First-principles data

We ran PBEsol on V$_{8}$Mo$_{3}$WNi$_{4}$ [I4/mmm, no. 139] (remark: doubtful: the cell and its end members may not have kept one structure) and found that its enthalpy of mixing ΔH$_{mix}$ from the P4/mmm end members V$_{2}$MoNi and V$_{2}$WNi is 0.134 meV atom⁻¹. We ran r2SCAN on V$_{8}$MoW$_{3}$Ni$_{4}$ [I4/mmm, no. 139] (remark: doubtful: the cell and its end members may not have kept one structure) and found that its enthalpy of mixing ΔH$_{mix}$ from the P4/mmm end members V$_{2}$MoNi and V$_{2}$WNi is 0.092 meV atom⁻¹.